Computed values

| Compound | Case | Theory | Remark | Result |
|---|---|---|---|---|
| Ta(NMe2)5 adsorbed on bare monoclinic ZrO2(-111) | molecularly adsorbed at 0.75 per nm² | rev-vdW-DF2//r²SCAN+rVV10 | not checked against measurements; partly dissociated, with a bond stretched by over 18% | binding energy to the surface (negative if bound) -1.82 eV |
| adsorbed CH₃C(CH₃)NC(CH₃)O on Cu(111) | - | r²SCAN+rVV10//rev-vdW-DF2 | the same calculation in rev-vdW-DF2 missed its lab check | ΔE_ads (negative for stable adsorption) -1.29 eV; energy of formation from CH₄(g), NH₃(g), H₂O(g) and H₂(g) 5.09 eV |
| EtCOOH adsorbed on α-quartz SiO2(0001) with 9.7 geminal silanols per nm² | molecularly adsorbed at 0.70 per nm² | ωB97M-V//r²SCAN+rVV10 | the same calculation in r2SCAN+rVV10 missed its lab check | binding energy to the surface (negative if bound) -0.70 eV |
| adsorbed SiH₂(CH₃)₂ on Co(0001) | - | rev-vdW-DF2 | this method missed its lab check; some starts fell apart, so it may be short-lived | ΔE_ads (negative for stable adsorption) -0.30 eV; formation energy w.r.t. CH₄(g) + SiH₄(g) + H₂(g) 0.17 eV |
| HCl adsorption complex on OH-covered amorphous Al₂O₃, with 7.2 OH groups/nm² | molecularly adsorbed at 0.90 per nm² | RPBE-D3//r²SCAN+rVV10 | not checked against measurements; one small patch, and a learned potential made the glass; the surface is metastable, as it has a lower form; at best metastable, as a reacted form is lower in r2SCAN+rVV10 | binding energy to the surface (negative if bound) -0.50 eV |
| CF₂ on pristine rutile-type SnO₂(110) | molecularly adsorbed at 0.78 per nm² | rev-vdW-DF2//r²SCAN+rVV10 | not checked against measurements; electrons probably enter the slab's conduction band, so it's sensitive to the cell and method; a lower structure may have been missed; depends on the slab's thickness; a bond of the surface opens | binding energy to the surface (negative if bound) -3.24 eV |
| adsorbed O₃ on Ir(111) with preadsorbed O at 5.8 atoms/nm² | simulation cell of 1.03 nm² in the surface plane | RPBE//rev-vdW-DF2 | the same calculation in rev-vdW-DF2 missed its lab check on clean surfaces; an adsorbed state may be short-lived; it may split as it lands | ΔE_ads (negative for stable adsorption) -1.47 eV; E_ads − E_ads(clean surface), positive if weaker 0.27 eV |
| cyclo-[CH(SiH₃)CHCHCHCH] on Si-terminated CoSi₂(111) | - | r²SCAN+rVV10//rev-vdW-DF2 | the same calculation in rev-vdW-DF2 missed its lab check | ΔE_ads (negative for stable adsorption) -0.96 eV; formation energy w.r.t. SiH₄(g) + CH₄(g) + H₂(g) 5.81 eV |